the ring-opening step cyclo[CCCHCHCHCH]* -> CHCHCHCHCC* on the Mo(111) surface was studied in r2SCAN+rVV10//rev-vdW-DF2 (remark: the same calculation in rev-vdW-DF2 missed its lab check), where its activation barrier from the adsorbed reactant equals 0.61 eV.
the reaction Ru(EtCp)2* → Ru(EtCp)* + (EtCp)* on Ru(0001) precovered with 0.6 (EtCp) per nm² (periodic surface cell of 1.59 square nanometres) was studied in optB88-vdW//rev-vdW-DF2 (remark: the same calculation in rev-vdW-DF2 missed its lab check on clean surfaces' barriers; DFT didn't follow the whole path), where its activation barrier from the adsorbed reactant equals 1.41 eV.